Computed values

Rh(CH2CHCH2)3* → Rh(CH2CHCH2)2(CH2CHCH)* + H* on Rh(211) precovered with 2.2 CH2CHCH2/nm², surface cell area 1.78 nm²
functional: harmonic transition-state theory on rev-vdW-DF2
remark: this method missed its lab check on clean surfaces' barriers; may be too fast, as any rise to the separated fragments isn't counted
log10 of the forward rate constant in s⁻¹ (200 °C): 10.8
log10 of the forward rate constant in s⁻¹ (300 °C): 11.2
log10 of the forward rate constant in s⁻¹ (400 °C): 11.5
log10 of the reaction probability per collision from the gas (300 °C, if the layer doesn't block it): 0.0

loss of one H atom from adsorbed CH3CH2CH to the Ir(100) surface, leaving CH3CH2C* and H*
functional: harmonic transition-state theory on RPBE//rev-vdW-DF2
log10 of the forward rate constant in s⁻¹ (200 °C): 12.1
log10 of the forward rate constant in s⁻¹ (300 °C): 12.2
log10 of the forward rate constant in s⁻¹ (400 °C): 12.4
log10 of the backward rate constant in s⁻¹ (300 °C, per site at unit coverages): 4.9